DFT results

crystal & space group & case & method & remark & result \\
\hline
Fe3Ni2 & Pmna & (001) surface, 11.3 Å film & DFT-r2SCAN & - & mean NN distance 2.356 angstrom; slab thickness d between the centres of the outermost atoms 10.03 angstrom; min. internuclear distance 2.269 angstrom \\
Br4InK2Na & P2/m & neutral V_K center (site 2 of 2), 32 atoms/cell & DFT-PBEsol & doubtful: the moment doesn't fit the electron count, so bands are partly filled on this k-mesh & total spin moment per cell 0.852 Bohr magnetons; largest single-site spin moment (m_max) 0.075 Bohr magnetons \\
AlGa3Ru2 & C2 & - & DFT-r2SCAN & doubtful: two programs disagree under PBEsol & mixing enthalpy with respect to Fddd RuAl2 and Fddd RuGa2 -3.818 meV/atom \\
Ru3Sc4Si(110) & P4/mmm & 4.6-Å-thick slab & DFT-HSE06 & doubtful: it includes the strain energy of another functional's geometry & surface energy 1.91 J m⁻² \\
H5La2 & I4_1/amd & neutral C_i center, 28 atoms/cell & mBEEF & - & DOS within ~0.4 eV of E_F 0.011 states/eV per atom \\
CN3NbW3 & P-6m2 & Ta_W center, 1 out of 9 & DFT-PBEsol & - & DOS within ~0.4 eV of E_F 0.319 states/eV per atom \\
HfS2 & R-3m & sheet, 3 layers & r2SCAN+D3(BJ) & - & effective mass of electrons 0.45 mₑ \\
PdAuAgSn2 & P3m1 & - & PET-OMat-S (machine-learned potential) & - & cell volume per atom 21.2 A^3/atom \\
AlGaHf(001) & P4/nmm & 7.0-Å-thick slab & DFT-r2SCAN & - & surface energy 1.71 J m⁻² \\
Ti3Bi & C2 & neutral Bi-on-Ti antisite (14-fold site), 32-atom cell, Ti-rich & DFT-r2SCAN & - & formation enthalpy 2.05 eV \\
BaGa2Ge2(110) & Cmcm & 12.2-Å-thick slab & DFT-HSE06 & doubtful: it includes the strain energy of another functional's geometry & surface energy 0.80 J m⁻² \\
Pd2Ti3(101) & P4/mmm & 11.2-Å-thick slab & rMS-RPBEl & - & DOS within ~0.2 eV of E_F 1.005 states/eV per atom; spin polarization near E_F 16.20 %; largest single-site spin moment (m_max) 1.290 Bohr magnetons \\
Br2LiRb(100) & Immm & 10.7-Å-thick slab & DFT-HSE06 & - & electron affinity χ 1.65 eV \\
CoLaSr(001) & Cmcm & 5.9-Å-thick slab & DFT-PBEsol & - & work function 2.41 eV \\
Al2Ca2Se5 & P-3m1 & Zn_Al center, 1 out of 8 & PBEsol+D3(BJ) & doubtful & total spin moment per cell 0.492 Bohr magnetons; largest single-site spin moment (m_max) 0.075 Bohr magnetons \\
K2UO4 (potassium uranate) & I4/mmm & (001) face, 6.6-Å-thick slab & DFT-HSE06 & - & surface energy 0.19 J m⁻² \\
Al3CuRh2(101) & P4/mmm & 11.2-Å-thick slab & DFT-PBEsol & - & DOS within ~0.2 eV of E_F 0.411 states/eV per atom \\
In4NPAs2 & P-42m & neutral N vacancy, 32-atom cell, from the pure elements & r2SCAN+D3(BJ)-ATM & - & formation enthalpy 1.34 eV \\
Nb3Ru & - & (010) film, about 9 Å thick ({110} on the underlying cubic axes) & DFT-HSE06 & - & DOS within ~0.2 eV of E_F 0.620 states/eV per atom \\
Co2IrRhY2 & C2/m & - & DFT-PBEsol & not the ground state & density 10.27 g/cm3; mean NN distance 2.666 angstrom; a-axis lattice constant 8.881 angstrom; b-axis lattice constant 4.973 angstrom; lattice parameter c 5.330 angstrom; β angle of the conventional unit cell 125.7 degrees \\
Cr2AlC (chromium aluminum carbide) & R3m & vanadium incorporated on the Cr sublattice (site 2 of 2), 1 out of 14 & DFT-r2SCAN & - & substitution energy -1.01 eV \\
Ruddlesden–Popper Sr3Ti2O7 & I4/mmm & Ag substituting for Ti, 10% Ag & DFT-r2SCAN & - & largest single-site spin moment (m_max) 0.381 Bohr magnetons \\
AuIr2Si2 & I4/mmm & - & DFT-r2SCAN & - & DOS within ~0.4 eV of E_F 0.185 states/eV per atom \\
CNSiTi3 & P-3m1 & - & DFT-r2SCAN & - & a-axis lattice constant 3.019 angstrom; lattice parameter c 17.70 angstrom \\
Al5NiRh2Ru2 & - & (110)-oriented film, approx. thickness 8 Å, Ir instead of the outermost Ru & DFT (LDA) & - & DOS within ~0.2 eV of E_F 0.471 states/eV per atom \\
AsNi2PRh2 & P4mm & Cu_Rh center (next to 1 P), 1 out of 8 & DFT-HSE06 & - & substitution energy 2.23 eV \\
Ag2Cu7 & R-3 & Pt substituting for Cu (next to 6 Ag and 6 Cu), 1 in 28 & DFT-r2SCAN & - & a-axis lattice constant 4.613 angstrom; lattice parameter c 19.04 angstrom; mean dopant-site bond length (CN = 12) 2.684 angstrom; volume change per atom 1.132 % \\
Pd6TaTe & P4/mmm & Fe_Pd center (next to 8 Pd and 4 Ta), 1 out of 24 & r2SCAN+rVV10 & doubtful: it includes the strain energy of another functional's geometry & substitution energy 0.76 eV \\
Ge2IrPt & P2_1/m & neutral V_Ge center (6-fold site), 32 atoms/cell & HSE12 & - & DOS within ~0.4 eV of E_F 0.223 states/eV per atom \\
Mn4NbP2(001) & P4_2/mnm & 3.6-Å-thick slab & r2SCAN+rVV10 & - & DOS within ~0.4 eV of E_F 1.122 states/eV per atom \\
MoS2Se2W & Pmc2_1 & free-standing 2D crystal, 2L & r2SCAN+D3(BJ) & - & energy of cleavage 0.45 J m⁻² \\
TiPt2S2Se4 & P-3m1 & I substituting for Se (site 1 of 2), 1 in 16 & rVV10 & - & DOS within ~0.4 eV of E_F 0.504 states/eV per atom \\